First-principles data

Mo(110), with half a layer of O in threefold hollows (2×1), surface Mo atom (bonded to O and 10 Mo, and to 2 F of the adsorbate; 1.1 Å below the adsorbate-free surface's top heavy atom) beside intact adsorbed MoF6, coverage 0.89 per nm² by r²SCAN ΔSCF on r²SCAN+rVV10 geometries (remark: its lab check passed, but had no case like this; partly dissociated, with a bond stretched by over 18%; at best metastable, as a reacted form is lower; a bond of the surface opens) -> core-level Mo 3d5/2 binding energy (from the Fermi level, calibrated to one measured line) 228.38 eV, core-level Mo 3d5/2 binding-energy shift (relative to the substrate's own line) 0.49 eV, initial-state part of the Mo 3d5/2 shift (relative to the substrate's own line) 0.58 eV, final-state (screening) part of the Mo 3d5/2 shift (relative to the substrate's own line) -0.09 eV
bixbyite In2O3, Li substituting for In (Li_{In}), charge -1, spin 1/2, on the In site with 6 O at a mean 2.19 Å, about C1 symmetry, nucleus: In with 6 O at 2.09 to 2.28 Å, 2.28 Å from the atom with the most spin by PBEsol on HSE06 geometries (remark: this charge is never the stable one) -> quadrupole coupling eQVzz/h of ¹¹⁵In 160 MHz, net spin on the atom (in its Voronoi cell) -0.005 electrons
model 2 of the amorphous SiO2/amorphous InGaZnO4 heterostructure, In atom (bonded to 6 O at 2.09 to 2.42 Å; 6.1 Å into the amorphous InGaZnO4 from the interface) in a stack by hybrid DFT (HSE06) (remark: one small model of the interface) -> intrinsic-atomic-orbital (IAO) charge of In (ground state) 1.23 e
zinc-blende Si0.5Ge0.5, H interstitial neighboring B substituting for Ge (H_{i}–B_{Ge}), an ordered alloy, charge -1, spin 1/2, about C3v symmetry, nucleus: Ge with 4 Si at 2.40 to 2.41 Å, 5.87 Å from the atom with the most spin, mean of 3 alike by PBEsol on HSE06 geometries (remark: this charge is never the stable one; probably depends on the cell's size) -> net spin on the atom (in its Voronoi cell) 0.014 electrons
gas-phase protolysis Cu(iPr-amd) + N2H4 → Cu(NH2NH) + HiPr-amd, HiPr-amd: N,N'-diisopropylacetamidine, iPr-amd: N,N'-diisopropylacetamidinate by PW6B95-D3(BJ)//ωB97X-D3(BJ) (remark: the same calculation in ωB97M-V missed its lab check on transition metals' reaction enthalpies) -> reaction enthalpy at 298 K 71.2 kJ/mol
aqueous-phase hydrolysis of the Sc-N linkage by water in the Sc(OH)2(H2O)-NHSc(OH)2(H2O) cluster representing ScN, hydrolyzed in pure water, 3 more waters included explicitly by ωB97M-V/C-PCM//B3LYP-D4 (remark: this method missed its lab check; the change with temperature is unreliable; the metal has fewer neighbors than in many solids, so may react far more easily than its film; the metal may hold too few waters; ωB97M-V's barriers on metals are below measured ones; forms with a further bridge, which can be much lower, were left out) -> log10 of the Eyring rate per bond in s⁻¹ (80 °C, in pure water) 3.8, log10 of the Eyring rate per bond in s⁻¹ (160 °C, in pure water) 5.1
unsupported 8-cation-layer (011) slab cleaved from ferroelectric o-Hf0.5Zr0.5O2 (Pca21), slab with 1 O replaced per side in a 37 Å² cell (2 F per replaced atom), c as the polar axis, Hf planes alternating with Zr planes, positive/negative faces defined as cut by r²SCAN+rVV10 (remark: not checked against measurements) -> energy of the crystal that it was cut from relative to the bulk monoclinic (P21/c) phase 38.7 meV per cation
reaction ZrHF2(g) + e⁻ → ZrF2(g) + H⁻(g) by ωB97M-V//ωB97X-D3(BJ) (remark: not checked against measurements; a ground state's spin is unsure) -> thermochemical threshold energy at 0 K 2.50 eV
densified a-SiO2, reaction Si-O + HF → Si-F + H-O of one molecule with one Si-O bond, one bond chosen as representative, 1.63 Å long, coordination 4 O at the attacked Si and 2 Si at the leaving O, angle at that O 131° by r²SCAN+rVV10 (remark: the glass is a bond-switching model; the highest of 2 saddles) -> zero-point correction to the transition-state energy (relative to the free gas and the empty glass) 0.00 eV
Os (P63/mmc), freestanding 4.1 nm (0001) film, number of atomic layers: 19, T: 300 K, transport axis: [1-100] by DFT (r2SCAN) (remark: not checked against measurements; a lower magnetic state may have been missed) -> ballistic conductance per width (Fermi level shifted by -0.2 eV) 62.0 G₀/nm, ballistic conductance per width (Fermi level shifted by -0.1 eV) 62.2 G₀/nm, ballistic conductance per width (Fermi level shifted by +0.1 eV) 63.8 G₀/nm, ballistic conductance per width (Fermi level shifted by +0.2 eV) 65.1 G₀/nm
hydroxyl-terminated α-Al2O3(0001), 15.3 bridging OH per nm², reaction O-H* + Ru(EtCp)(dmpd) → O-Ru(EtCp)* + Hdmpd (first ligand exchange; dmpd = 2,4-dimethylpentadienyl), cell cross-section 1.37 nm² parallel to the surface by HSE06-D3(BJ)//r²SCAN+rVV10 (remark: r2SCAN+rVV10 missed its lab check on barriers; a higher saddle may lie on the way; a lower path may exist; the saddle covers only part of the step) -> activation barrier (from the adsorbed state) 3.14 eV, transition-state energy (relative to the separated reactants) 1.97 eV, reverse barrier (from the adsorbed products) 0.78 eV
clean (111) surface of copper, C atom (bonded to H, O and C) of intact adsorbed MeCHO, adsorbed at an areal density of 1.14/nm² by PBEsol ΔSCF on r²SCAN+rVV10 geometries -> core-level C 1s binding energy (from the Fermi level, calibrated to one measured line) 285.82 eV
InP(001)-(2×2), H-covered, neutral Ga atom on In's site, dimers with one H each, 1.39 nm² simulation cell by HSE06-D3(BJ)//r²SCAN+rVV10 (remark: r2SCAN+rVV10 missed its lab check) -> segregation energy from the tenth atomic layer to the second atomic layer (negative if favourable) 0.06 eV, segregation energy from the tenth atomic layer to the fourth atomic layer (negative if favourable) -0.20 eV, segregation energy from the tenth atomic layer to the sixth atomic layer (negative if favourable) 0.00 eV, segregation energy from the tenth atomic layer to the eighth atomic layer (negative if favourable) -0.06 eV
isolated neutral Pd–Sb atom pair, lowest-energy electronic solution found, vs. two non-interacting atoms by scalar-relativistic PBE0 (remark: not checked against measurements) -> interaction energy (2.4 Å apart) -1.704 eV
C (Fd-3m), substitutional N impurity (N_{C}), q = +1 by DFT (r2SCAN) -> on-site force constant of N (in any direction) 38.0 eV/Å²
a-HfO2 with OH coverage of 6.7 nm⁻², C atom (bonded to H and 2 C; one of 4 alike) of intact adsorbed MgCp2, adsorbed at an areal density of 0.84/nm² by HSE06 ΔSCF on r²SCAN+rVV10 geometries (remark: not checked against measurements; one small patch, and a learned potential made the glass; partly dissociated, with a bond stretched by over 18%) -> core-level C 1s binding-energy shift (relative to C bonded to H, 2 C and Mg in gaseous MgCp2) -2.24 eV
diamond cubic Si, Co interstitial neighboring a substitutional C impurity (Co_{i}–C_{Si}), charge 0, spin 1/2, about C2v symmetry, nucleus: Si with 4 Si at 2.35 to 2.40 Å and 1 Co at 2.50 Å, 2.5 Å from the atom with the most spin by PBEsol on HSE06 geometries (remark: the isotropic part lacks core polarization) -> isotropic ²⁹Si hyperfine coupling a -0.06 MHz, axial ²⁹Si hyperfine coupling b (A∥ = a + 2b) 0.71 MHz
interfacial F in the Ir(111)/Ta-TaN(0001) coincidence interface (Ta-terminated TaN, WC structure type), one solute per 1.02 nm² of interface, lattice-matched at 16:13 surface cells with a 13.9° twist, mismatch strain of 2.7% and 2.7% taken up by TaN by DFT (r2SCAN) (remark: not checked against measurements; an idealized interface, with no sites tried inside the TaN; the host has moments that may be an artifact; the conductor would break within itself first) -> free-surface segregation energy from a substitutional site in bulk Ir (negative if bound) (solute on the Ir fracture surface) -4.35 eV
the aqueous equilibrium [Cu(C2H3N3)(H2O)5]²⁺ ⇌ [Cu(C2H2N3)(H2O)5]⁺ + H⁺, ligand, in any protonation state: 1,2,4-triazole by PBE0-D3(BJ)/SMD//B3LYP-D4 with no outer waters and a literature proton hydration energy (remark: the same calculation in ωB97M-V/SMD missed its lab check; the method's mean absolute error on like measurements is 4.1 log units) -> pKa at 25 °C 6.3
fcc ScH2 by RPBE -> lattice constant a 4.818 Å; vs observed: a = 4.784 Å (fluorite, 298 K)
O(2×2)/Ru(0001) surface with hcp-site O at 1/4 ML coverage, C atom (bonded to 3 H and N; C-N 1.45 Å; one of 3 alike) of intact adsorbed Al(NMe2)3, adsorbed at an areal density of 0.99/nm² by r²SCAN on r²SCAN+rVV10 geometries -> Bader charge of C (ground state) 0.36 e, Bader charge of C (with the core hole, counting its charge) -0.73 e, adsorbate's gain of Bader electrons with the core hole (which overstates the charge transfer) 0.53
amorphous indium gallium oxide with an atomic In:Ga ratio of 3:1, O atom (bonded to 3 In and 1 Ga at 2.02 to 2.30 Å), defect-free, melt-quenched sample 3 by LAK on r²SCAN geometries (remark: such values missed their lab check; a learned potential made the glass) -> quadrupole coupling C_Q of ¹⁷O 1.76 MHz
NbAl3 (I4/mmm), Nb-on-Al antisite (Nb_{Al}), Al on 2b sites, Al3Ti prototype (D0_22) by PBEsol + dilute-defect thermodynamics (remark: not checked against measurements) -> effective formation energy at low temperature (stoichiometric crystal) 1.75 eV
Nb (Im-3m), step along [1-11] on the (110) surface, unreconstructed, one layer high, from the vicinal (6 5 -1) surface with terraces 14.8 Å wide, for the Nb atom with 12 neighbours within 3.41 Å by DFT (PBEsol) -> outward displacement from the bulk site (normal to the vicinal surface) 0.05 Å, mean change in its bond lengths from the bulk 0.1 %, centre of its occupied d states (relative to the Fermi level) -1.56 eV